Simulation summary

compound & space group & method & result \\
\hline
monoclinic Sr$_2$PdCmO$_6$ & P2$_1$/c & r2SCAN meta-GGA & mean Bader effective charge Q$_B$ of Sr 1.63 e; mean Bader effective charge Q$_B$ of Pd 1.49 e; ⟨q$_{Bader}$⟩(Cm) 2.22 e; mean Bader effective charge Q$_B$ of O -1.16 e \\
Ca2Ni3Si2 & Pmma & r2SCAN meta-GGA & mean Bader effective charge Q$_B$ of Ca 1.35 e; mean Bader effective charge Q$_B$ of Ni -0.58 e; mean Bader effective charge Q$_B$ of Si -0.49 e \\
Ba3In2(HPO3)6 & R-3 & r2SCAN meta-GGA & mean Bader effective charge Q$_B$ of Ba 1.72 e; mean Bader effective charge Q$_B$ of In 2.12 e; mean Bader effective charge Q$_B$ of H -0.60 e; mean Bader effective charge Q$_B$ of P 3.67 e; mean Bader effective charge Q$_B$ of O -1.55 e \\
SrAcAgTe3 & P21/m & r2SCAN+rVV10 & mean Bader effective charge Q$_B$ of Ag 0.04 e; mean Bader effective charge Q$_B$ of Sr 1.51 e; mean Bader effective charge Q$_B$ of Ac 1.89 e; mean Bader effective charge Q$_B$ of Te -1.15 e \\
trigonal Mg$_3$InGa$_8$ & P3m1 & r2SCAN meta-GGA & mean Bader effective charge Q$_B$ of Mg 1.44 e; mean Bader effective charge Q$_B$ of In -0.06 e; mean Bader effective charge Q$_B$ of Ga -0.53 e \\
Ba2BiAlS5 & Pnma & r2SCAN+rVV10 & mean Bader effective charge Q$_B$ of Ba 1.51 e; mean Bader effective charge Q$_B$ of Bi 1.35 e; mean Bader effective charge Q$_B$ of Al 2.33 e; mean Bader effective charge Q$_B$ of S -1.34 e \\
TaV2Pd8 & C2/m & r2SCAN meta-GGA & mean Bader effective charge Q$_B$ of Ta 1.63 e; mean Bader effective charge Q$_B$ of V 1.17 e; mean Bader effective charge Q$_B$ of Pd -0.50 e \\
triclinic Yb$_2$Te$_2$S$_2$O$_{13}$ & P$\bar{1}$ & r2SCAN meta-GGA & mean Bader effective charge Q$_B$ of Yb 2.30 e; mean Bader effective charge Q$_B$ of Te 2.43 e; mean Bader effective charge Q$_B$ of S 4.13 e; mean Bader effective charge Q$_B$ of O -1.36 e \\
monoclinic ScRhZn$_{11}$ & C2/m & r2SCAN meta-GGA & mean Bader effective charge Q$_B$ of Sc 1.57 e; mean Bader effective charge Q$_B$ of Rh -0.97 e; mean Bader effective charge Q$_B$ of Zn -0.05 e \\
rhombohedral Zr$_2$V$_3$Mn & R$\bar{3}$m & r2SCAN meta-GGA & mean Bader effective charge Q$_B$ of Zr 1.07 e; mean Bader effective charge Q$_B$ of V -0.30 e; mean Bader effective charge Q$_B$ of Mn -1.26 e \\
monoclinic Pb$_5$S$_2$I$_6$ & C2/m & r2SCAN+rVV10 & mean Bader effective charge Q$_B$ of Pb 1.03 e; mean Bader effective charge Q$_B$ of S -0.95 e; mean Bader effective charge Q$_B$ of I -0.54 e \\
rhombohedral SrCa$_2$Ag$_2$Ge$_2$ & R$\bar{3}$m & r2SCAN meta-GGA & mean Bader effective charge Q$_B$ of Sr 1.43 e; mean Bader effective charge Q$_B$ of Ca 1.31 e; mean Bader effective charge Q$_B$ of Ag -0.64 e; mean Bader effective charge Q$_B$ of Ge -1.38 e \\
ZrAsS & Immm & r2SCAN meta-GGA & mean Bader effective charge Q$_B$ of Zr 1.94 e; mean Bader effective charge Q$_B$ of As -0.80 e; mean Bader effective charge Q$_B$ of S -1.14 e \\
tetragonal ZrVO$_4$ & I4$_1$/a & r2SCAN+U & mean Bader effective charge Q$_B$ of Zr 2.72 e; mean Bader effective charge Q$_B$ of V 2.19 e; mean Bader effective charge Q$_B$ of O -1.23 e \\
tetragonal YMg$_4$Ag$_5$ & P4/mmm & r2SCAN meta-GGA & mean Bader effective charge Q$_B$ of Y 1.56 e; mean Bader effective charge Q$_B$ of Mg 1.54 e; mean Bader effective charge Q$_B$ of Ag -1.55 e \\
orthorhombic La$_2$NiSn & Pnma & r2SCAN meta-GGA & mean Bader effective charge Q$_B$ of La 1.27 e; mean Bader effective charge Q$_B$ of Ni -0.92 e; mean Bader effective charge Q$_B$ of Sn -1.62 e \\
monoclinic Tl$_3$Tb$_2$HoSe$_6$ & C2/m & r2SCAN+rVV10 & mean Bader effective charge Q$_B$ of Tl 0.58 e; mean Bader effective charge Q$_B$ of Tb 1.87 e; mean Bader effective charge Q$_B$ of Ho 1.88 e; mean Bader effective charge Q$_B$ of Se -1.22 e \\
cubic ZrRhPdSn & F$\bar{4}$3m & r2SCAN meta-GGA & mean Bader effective charge Q$_B$ of Zr 1.70 e; mean Bader effective charge Q$_B$ of Rh -1.11 e; mean Bader effective charge Q$_B$ of Pd -0.81 e; mean Bader effective charge Q$_B$ of Sn 0.22 e \\
monoclinic PdSnTe$_3$ & C2/m & r2SCAN+rVV10 & mean Bader effective charge Q$_B$ of Pd -0.13 e; mean Bader effective charge Q$_B$ of Sn 0.75 e; mean Bader effective charge Q$_B$ of Te -0.21 e \\
Ba4OSe3 & Pmm2 & r2SCAN+rVV10 & mean Bader effective charge Q$_B$ of Ba 1.44 e; mean Bader effective charge Q$_B$ of O -1.48 e; mean Bader effective charge Q$_B$ of Se -1.42 e \\
SmPdSi & Pnma & r2SCAN meta-GGA & mean Bader effective charge Q$_B$ of Sm 1.57 e; mean Bader effective charge Q$_B$ of Pd -1.06 e; mean Bader effective charge Q$_B$ of Si -0.52 e \\
W2Al5 & P4/mbm & r2SCAN meta-GGA & mean Bader effective charge Q$_B$ of W -2.18 e; mean Bader effective charge Q$_B$ of Al 0.87 e \\
monoclinic LaAsO$_3$ & P2$_1$/m & r2SCAN meta-GGA & mean Bader effective charge Q$_B$ of La 2.23 e; mean Bader effective charge Q$_B$ of As 1.70 e; mean Bader effective charge Q$_B$ of O -1.31 e \\
cubic Hf$_3$Ni$_3$Bi$_4$ & I$\bar{4}$3d & r2SCAN meta-GGA & mean Bader effective charge Q$_B$ of Hf 1.56 e; mean Bader effective charge Q$_B$ of Ni -0.83 e; mean Bader effective charge Q$_B$ of Bi -0.55 e \\